First-principles data

Rh$_4$InBi$_{12}$ in Im$\bar{3}$; r2SCAN+rVV10; calculated band gap with spin-orbit coupling 0.00 eV
TmYb$_2$(BO$_3$)$_2$ in C2/m; r2SCAN (remark: 4f levels left out); calculated band gap with spin-orbit coupling 0.00 eV